TiV3O8 (space group Immm) | DFT (r2SCAN) | formation energy: -2.82 eV/atom
hexagonal Mo2Ga2C (space group P63/mmc), tin atom occupying a gallium lattice site (SnGa), substituted fraction x = 1/16 | BEEF-vdW (remark: doubtful: it includes the strain energy of another functional's geometry) | substitution energy: 0.33 eV
monoclinic BaHBr2 (space group P2/m) | hybrid DFT (HSE06) | computed band gap: 5.70 eV
monoclinic ordered In0.75Ga0.25As0.625Sb0.375 (space group Pm), tellurium atom occupying an arsenic lattice site (TeAs) (site 3 of 5), substituted fraction x = 1/10 | hybrid DFT (HSE06) | substitution energy: 0.40 eV
Cu4Zn3Al2 (space group P-3m1), (10-10) surface, 14.3 Å film | DFT-LDA | computed band gap: 0.00 eV
tetragonal CaLaSe2 (space group P4/mmm) | SevenNet-0 (machine-learned potential) | bulk modulus: 56 GPa
monoclinic SrCa2Zn9 (space group C2/m), mercury atom occupying a zinc lattice site (HgZn) (site 3 of 3), substituted fraction x = 1/27 | SG4 | density of states within about 0.4 eV of the Fermi level: 0.428 states/eV per atom
trigonal PtCu4Ga (space group P-3m1), (11-20)-oriented surface, d_slab = 4.1 Å | SG4 | work function: 4.50 eV
211 MAX phase Nb2AlC, palladium atom occupying an aluminum lattice site (PdAl), substituted fraction x = 1/8 | DFT (PBEsol) (remark: doubtful) | substitution energy: 0.76 eV
tetragonal Ti3Te2 (space group I4/mmm), two-dimensional structure, 3-layer slab | rVV10 (remark: doubtful) | cleavage energy: 0.55 J/m2
triclinic W2TiMoTe8 (space group P1), bismuth atom occupying a molybdenum lattice site (BiMo), substituted fraction x = 1/4 | r²SCAN+rVV10 | density of states within about 0.4 eV of the Fermi level: 0.418 states/eV per atom
trigonal Ti2AgCu3 (space group P3m1), (11-20)-oriented surface, d_slab = 8.1 Å | DFT (PBEsol) | work function: 3.96 eV